GGA-PBEsol gives Ta3CN2 [Amm2] (+2.25% uniaxial strain along [010]) a computed band gap of 0.00 eV. mBJ predicts that LiLaTi2O6 [I-42m] (at 9 GPa) has a directionally averaged hole effective mass (harmonic mean) of 3.089 m_e. GGA-PBEsol gives Na2H2NI [Pm] a volume of 16.7 Å³ per atom. GGA-PBE gives Au3Ag3Sn2 [Amm2] (-3.6% biaxial strain in the (001) plane, other dimensions held) an average nearest-neighbor distance of 2.871 Å, a shortest bond length from Au to its first coordination sphere of 2.881 Å and a maximum first-shell Au–neighbour separation r_max of 3.013 Å.